{"formula": "TaV6N7", "sg": "R-3", "xc": "r2SCAN", "near-Fermi-level density of states (DOS, window half-width ≈ 0.4 eV) [states/eV per atom]": 0.652}
{"formula": "GaB5N5Sb", "sg": "P3m1", "xc": "rev-vdW-DF2", "near-Fermi-level density of states (DOS, window half-width ≈ 0.4 eV) [states/eV per atom]": 0.267}
{"formula": "Hf6O", "sg": "P-31c", "case": "+2% biaxial strain in the (0001) plane, other dimensions held", "xc": "r2SCAN", "near-Fermi-level density of states (DOS, window half-width ≈ 0.4 eV) [states/eV per atom]": 0.528, "⟨σ∥⟩ (tension positive) [GPa]": 5.967}
{"formula": "Hf4AlGa", "sg": "P4/mcc", "xc": "LDA (VWN)", "near-Fermi-level density of states (DOS, window half-width ≈ 0.4 eV) [states/eV per atom]": 0.994}
{"formula": "TaMoSeTe3", "sg": "P-3m1", "xc": "LDA (VWN)", "remark": "doubtful", "near-Fermi-level density of states (DOS, window half-width ≈ 0.4 eV) [states/eV per atom]": 0.462}
{"formula": "Hf3W5N8", "sg": "Pmm2", "xc": "PBEsol", "near-Fermi-level density of states (DOS, window half-width ≈ 0.4 eV) [states/eV per atom]": 0.263}
{"formula": "W3PtS2Se6", "sg": "P3m1", "case": "strained +6.75% in shear between [1-100] and [0001]", "xc": "PBE+D3(BJ)", "near-Fermi-level density of states (DOS, window half-width ≈ 0.4 eV) [states/eV per atom]": 0.231, "strain energy [meV atom⁻¹]": 3.646, "σ_shear [GPa]": -0.034}
{"formula": "Ti2Si", "sg": "Fd-3m", "xc": "LDA", "near-Fermi-level density of states (DOS, window half-width ≈ 0.4 eV) [states/eV per atom]": 0.846}